First-principles data

Within DFT (PBEsol), Au5Cu3 [No. 123] is found to have a bulk modulus K of 171 GPa.
RuCo2Ag [No. 156] was studied in DFT (r2SCAN), where its volume equals 13.2 Å³/atom.